First-principles data

S₃₂Sn₁₅Zr (011̄2) surface (R3̄m) / r2SCAN / surface formation energy 0.42 J/m2
Rb₂S₄Zn₃ (123) surface (Ibam) / r2SCAN+rVV10 / surface formation energy 0.46 J/m2